DFT results

tetragonal Y₂TeSe in P4mm, (110) surface plane, 5.8 Å film by LDA+SOC => surface energy 0.47 J/m2
trigonal Ti₃TaAl₂C₂ in P3m1, B_C defect (next to 6 Ti), 12.5% B by r2SCAN => density of states within about 0.4 eV of the Fermi level 0.377 states/eV per atom
ε-InSe in P-6m2 by PBEsol+D3(BJ) => mean electron mass 0.07 m_e; vs expt.: InSe (phase not stated): electron mass 0.143 m_e
rhombohedral Sc₄RhNi₂Zn in R3̄m, Ag_Rh defect, 1 in 4 by r2SCAN => density of states within about 0.4 eV of the Fermi level 0.642 states/eV per atom